Calculated properties

Calculations on Nb3VC2N2 (No. 156) with DFT (PBEsol) yield an E_form of -0.78 eV atom⁻¹.